Compound  Symmetry  Case  Functional  Result
MnTi₄Se₈  R-3m, rhombohedral  substitutional As on the Se site (As_{Se}) (3-fold site), site fraction 1/16  HSE06  net magnetic moment of the simulation cell (spin only) 10.6 μ_B; largest single-site spin moment (m_max) 4.419 μ_B
(1 1 0) ordered Hf₀.₅Zr₁.₅Au surface  P4mm, tetragonal  slab thickness = 9.2 Å  HSE06  electronic DOS in a window of about ±0.2 eV centered on the Fermi energy 1.005 states/eV per atom